Computed values

Formula	System	Theory	Remark	Result
one F atom replacing one O atom in a-InGaZnO4 cooled at a rate of 270 K ps⁻¹	O site with Ga–O = 1.88 Å, In–O = 2.08, 2.36 Å and Zn–O = 2.28 Å before defect formation	DD-PBE0	a learned potential made the glass; not checked against measurements; one site in one model; includes a lasting rearrangement of the glass	trap depth Ec − Et (+1/-1) -0.09 eV
substitutional N on the O site in amorphous In-Ga-O (In:Ga = 3:1)	fourfold O site in the pristine host, with Ga at 1.93 Å and In at 2.14, 2.16 and 2.27 Å	HSE06	a learned potential made the glass; not checked against measurements, and a related check on crystals missed; a single hole may be bound too weakly; one site in one model	donor ionization energy (+1/0) 0.17 eV; trap depth Ec − Et (0/-1) 1.03 eV; trap level Et − Ev (+1/0) 2.12 eV; acceptor ionization energy (0/-1) 1.26 eV
single F-for-O substitution in an amorphous oxide with cation composition In:Ga:Zn = 1:2:1	fourfold oxygen site, bonds of 1.95 and 1.98 Å to Ga, 2.03 Å to Zn and 2.16 Å to In before defect formation	HSE06 (relaxed in HSE06)	a learned potential made the glass; not checked against measurements; one site in one model; the ion has left its site, so it's more like an interstitial near a neutral vacancy; includes a lasting rearrangement of the glass	trap depth Ec − Et (+1/-1) -0.70 eV
interstitial H in amorphous In-Ga-Zn-O with an In:Ga:Zn atomic ratio of 4:1:1	averaged over samples	DD-PBE0	a learned potential made the glass; not checked against measurements; some of its traps are shallow in r2SCAN, and may ionise in a larger cell	Ec − E(+1/-1), lowest-energy site for each charge state -0.49 eV